Calculated properties

Formula  Space group  Theory  Remark  Energy of mixing from LiNbRhIn and NaNbRhIn in the F-43m structure [meV/atom]
NaLi2Nb3Rh3In3  Imm2  BLYP  doubtful: it includes the strain energy of another functional's geometry  5.121